Task: estimate the HISS result for near-interfacial interstitial C in a stack of nitrided SiO2 on the polar faces of 4H-SiC (1.2 Å into the amorphous SiO2 from interface 1, the Si face, (0001), of 4H-SiC against nitrided SiO2, bonded to 1 C + 1 H at charge +2, bonded to 1 C + 1 H + 2 Si at charge -2) (remark: one site in one model; the defect moves or rebonds away from this site; the same calculation in HSE06 missed its lab check).
Answer: +1/0 trap level above the valence band edge of 4H-SiC 1.38 eV and 0/-2 trap level above the valence band edge of 4H-SiC 3.57 eV

Task: estimate the DLPNO-CCSD(T)/CBS//B3LYP-D4 plus ωB97M-V/SMD solvation result for H2O + SiF3(OAl(OH)2(H2O)) → SiF3(OH) + Al(OH)3(H2O) (in water) (undissociated solutes at 1 mol L⁻¹ in pure water, no explicit solvent molecules) (remark: checked against only a few measurements).
Answer: ΔG_rxn at 25 °C 28.9 kJ/mol

Task: estimate the BEEF-vdW on rev-vdW-DF2 geometries result for an ordered monolayer of the carboxylic acid C9H18O2 (R-COOH → RCOO* + ½ H2, R = octyl) on pristine (111) facet of Ni (surface density 3.85 molecules per nm², 1 in each cell) (remark: this kind of calculation missed its lab check; such changes were mostly too negative).
Answer: work function difference (coated minus uncoated) -1.19 eV

Task: estimate the r2SCAN+rVV10 result for Mn substituting for Al at the coincidence interface of Al-terminated θ-CuAl2(001) with two sheets of graphene (most stable site, solute coverage 1 atom/1.08 nm², coincidence of 3:20 surface cells, twist angle 15°, in-plane strain in graphene of 3.5% and -0.4%) (remark: an idealized interface, with no sites tried inside the graphene).
Answer: d_min(Mn-Cu) at the Mn solute 2.58 Å, d_min(Mn-Al) at the Mn solute 2.66 Å, Hirshfeld magnetic moment of the Mn solute 3.74 μ_B and Mn solute Voronoi volume 15.0 Å3

Q: What does HSE06 give for the tin–hydrogen complex (Sn_Ge–H_i) in zinc-blende SiGe (an ordered alloy, charge 0, spin 1/2, about C3v symmetry, nucleus: Ge with 4 Si at 2.39 to 2.41 Å and 1 H at 2.74 Å, 3.88 Å from the atom with the most spin, mean of 3 alike) (remark: this charge is never the stable one; sensitive to the k-mesh; rough, as it's sensitive to the k-mesh; the isotropic part lacks core polarization)?
A: The isotropic hyperfine coupling A_iso of the ⁷³Ge nucleus is -12.0 MHz and the uniaxial part (A∥ − A_iso)/2 of the Ge-73 hyperfine tensor is -2.05 MHz.

Task: estimate the r²SCAN result for the chlorine–scandium complex (ClC–ScSi) in 4H-silicon carbide (4H stacking, q = 0, on lattice sites C (4 × Si, d = 1.89 Å) and Si (4 × C, d = 1.88–1.89 Å)) (remark: such values missed their lab check).
Answer: ΔEB(C 1s) w.r.t. perfect bulk (initial-state approx., 1 atom, 4.2 Å from defect center) 0.49 eV

Q: What does LAK on r2SCAN geometries give for an O atom (bonded to 1 In and 3 Ga at 1.95 to 2.19 Å) in amorphous In-Ga oxide (In:Ga = 1:2) (defect-free, quenched sample 3) (remark: such values missed their lab check; a learned potential made the glass)?
A: The ¹⁷O NMR quadrupolar coupling parameter C_Q is 2.65 MHz.

Q: What does r2SCAN ΔSCF on r2SCAN+rVV10 geometries give for a surface Hf atom (bonded to 5 O and N, and to C of the adsorbate; 1.3 Å below the adsorbate-free surface's top heavy atom) beside intact adsorbed CO on aminated monoclinic HfO2(001), with 3.8 bridging NH2 and 3.8 bridging OH per nm² (coverage 0.95 per nm²) (remark: its lab check passed, but had no case like this; the surface is metastable, as it has a lower form; its calibration, in a metal, may not carry over; less sure for a transition metal in a compound)?
A: The binding energy Eb of the hafnium 4f7/2 level with respect to the vacuum level of the surface without adsorbates (calibrated to one measured line) is 20.63 eV.

Task: estimate the transition-state theory with Eckart tunneling on PBE0-D3(BJ)//ωB97X-D3(BJ) result for the gas-phase protolysis Ir(CH3O)F5 + CH3OH → Ir(CH3O)2F4 + HF (remark: the same calculation in ωB97M-V missed its lab check on rates; one step's saddle wasn't found in DFT; strong spin-orbit coupling is left out).
Answer: log₁₀ of the second-order rate constant (cm³ molecule⁻¹ s⁻¹) in the infinite-pressure limit at 100 °C -25.3, log₁₀ of the second-order rate constant (cm³ molecule⁻¹ s⁻¹) in the infinite-pressure limit at 200 °C -22.8, log₁₀ of the second-order rate constant (cm³ molecule⁻¹ s⁻¹) in the infinite-pressure limit at 300 °C -21.1 and log₁₀ of the second-order rate constant (cm³ molecule⁻¹ s⁻¹) in the infinite-pressure limit at 400 °C -19.9

Q: What does RPBE//rev-vdW-DF2 give for RhCl(CO)2 on the (211) surface of rhodium precovered with 7.5 CO species per nm² (1.07 nm² surface supercell) (remark: the same calculation in rev-vdW-DF2 missed its lab check on clean surfaces)?
A: The E_ads (negative if bound) is -0.84 eV.

Q: What does PBEsol on rescaled r2SCAN geometries give for interstitial Ar in CoSi2 (Fm-3m) (most stable site, Ar takes a site of Co and pushes that atom out, Ar next to 8 Si and 1 Co, host Co displaced off the lattice sites, Ar taken from Ar gas) (remark: not checked against measurements)?
A: The dissolution energy neglecting zero-point vibrations is 7.14 eV and the ΔE_sol (with r2SCAN ZPE correction) is 7.18 eV.

Task: estimate the r²SCAN result for a vacancy of O next to a vacancy of O in α-quartz SiO2 (P3221) (net spin 0 μB at charge 0 and 1 μB at charge -1, in a metastable form at charge 0) (remark: from an extrapolated curve; such barriers missed their lab check, and real ones can be far lower).
Answer: Marcus activation energy for electron capture by the defect in charge state 0 0.07 eV